DFT results

formula, space group, case, method, remark, result
ordered SnS0.2Se0.8, No. 139, "(100) face, film thickness 8.4 Å", r2SCAN meta-GGA, -, surface energy 0.1 J/m2
NbW3Mo2, P4/mmm, -, HISS, -, density of states within about 0.4 eV of the Fermi level 0.345 states/eV per atom
WO3, Pbcn, "Mg substituting for W, 1 in 8", r2SCAN meta-GGA, "doubtful: the run may have ended in a false, metastable or unconverged electronic or spin state", substitution energy 8.1 eV
gamma′-AlPt3, -, -, DFT (PBEsol), -, density of states within about 0.4 eV of the Fermi level 0.581 states/eV per atom
Zn2Au2La, No. 139, "indium replacing zinc, 1 out of 10", HSE06 hybrid DFT, -, density of states within about 0.4 eV of the Fermi level 0.454 states/eV per atom
Ca2NCl, P63/mmc, -, r2SCAN meta-GGA, -, volume 19 Å³/atom
Zr7C2N5, No. 12, "neutral zirconium vacancy (site 3 of 4), 42-atom simulation cell", HSE06 hybrid DFT, -, density of states within about 0.4 eV of the Fermi level 0.186 states/eV per atom
Cu5CoY6, No. 71, "(001) face, film thickness 7.2 Å", r2SCAN meta-GGA, -, surface energy 1.2 J/m2
Ir2SrSi2, No. 139, "(100) face, film thickness 16.4 Å", TASK, -, density of states within about 0.2 eV of the Fermi level 0.398 states/eV per atom
Te3Se4, C2/m, "neutral Se-on-Te antisite (site 1 of 2), 35-atom cell", HSE06+D3(BJ), -, calculated widest gap near the Fermi level 0.346 eV; calculated gap between filled and empty levels 0.346 eV
NiW9Si6, No. 5, "neutral silicon vacancy (next to 2 Si and 8 W), 32 atoms per supercell, pure elements as reference", HSE06 hybrid DFT, doubtful: it includes the strain energy of another functional's geometry, formation energy 1.7 eV
BeTlSbCl6, P3, "sheet, 1 layer", rev-vdW-DF2, doubtful, ionization potential 4.9 eV